r2SCAN run on Y-Cu-Ag compound Y3Cu2Ag (P4/mmm, tetragonal) finished: ⟨V_Bader⟩(Y) = 16.9 Å3, ⟨V_Bader⟩(Cu) = 25.4 Å3, ⟨V_Bader⟩(Ag) = 29.1 Å3
r²SCAN+rVV10 run on C8H14O2N2 (P-1, triclinic) finished: ⟨V_Bader⟩(C) = 7.5 Å3, ⟨V_Bader⟩(H) = 6.0 Å3, ⟨V_Bader⟩(O) = 17.9 Å3, ⟨V_Bader⟩(N) = 13.2 Å3
r2SCAN run on LaAuSi2 (lanthanum gold silicide) (Cmcm, orthorhombic) finished: ⟨V_Bader⟩(La) = 22.1 Å3, ⟨V_Bader⟩(Au) = 24.0 Å3, ⟨V_Bader⟩(Si) = 18.3 Å3
r2SCAN run on Ta4ZnC3 (tantalum zinc carbide) (P6_3/mmc, hexagonal) finished: ⟨V_Bader⟩(Ta) = 12.5 Å3, ⟨V_Bader⟩(Zn) = 17.6 Å3, ⟨V_Bader⟩(C) = 11.3 Å3
r²SCAN+rVV10 run on HgGe4I8 (C2/m) finished: ⟨V_Bader⟩(Hg) = 41.5 Å3, ⟨V_Bader⟩(Ge) = 19.3 Å3, ⟨V_Bader⟩(I) = 44.6 Å3
r²SCAN+rVV10 run on Tl2SbBr5 (C2, monoclinic) finished: ⟨V_Bader⟩(Tl) = 34.1 Å3, ⟨V_Bader⟩(Sb) = 21.3 Å3, ⟨V_Bader⟩(Br) = 38.1 Å3
r2SCAN run on Zr-Co-Ga-Al compound ZrCo2GaAl4 (I4/mmm, tetragonal) finished: ⟨V_Bader⟩(Zr) = 15.6 Å3, ⟨V_Bader⟩(Co) = 21.2 Å3, ⟨V_Bader⟩(Ga) = 20.3 Å3, ⟨V_Bader⟩(Al) = 9.0 Å3
r2SCAN run on SrMgSi (strontium magnesium silicide) (Pnma, orthorhombic) finished: ⟨V_Bader⟩(Sr) = 20.7 Å3, ⟨V_Bader⟩(Mg) = 8.3 Å3, ⟨V_Bader⟩(Si) = 47.2 Å3
r2SCAN run on Hf-Ag-Zn compound HfAgZn (P4/nmm, tetragonal) finished: ⟨V_Bader⟩(Hf) = 18.5 Å3, ⟨V_Bader⟩(Ag) = 17.9 Å3, ⟨V_Bader⟩(Zn) = 16.3 Å3
r2SCAN run on Y3AlS6 (yttrium aluminum sulfide) (Cmc2_1, orthorhombic) finished: ⟨V_Bader⟩(Y) = 14.7 Å3, ⟨V_Bader⟩(Al) = 5.3 Å3, ⟨V_Bader⟩(S) = 29.9 Å3
r²SCAN+rVV10 run on MgPaI6 (magnesium protactinium iodide) (C2/m, monoclinic) finished: ⟨V_Bader⟩(Mg) = 6.7 Å3, ⟨V_Bader⟩(Pa) = 22.3 Å3, ⟨V_Bader⟩(I) = 48.9 Å3
r²SCAN+rVV10 run on C4H18Cl2CuN10O2 (P-1) finished: ⟨V_Bader⟩(Cu) = 11.6 Å3, ⟨V_Bader⟩(C) = 4.4 Å3, ⟨V_Bader⟩(O) = 19.3 Å3, ⟨V_Bader⟩(N) = 14.6 Å3, ⟨V_Bader⟩(H) = 3.0 Å3, ⟨V_Bader⟩(Cl) = 33.5 Å3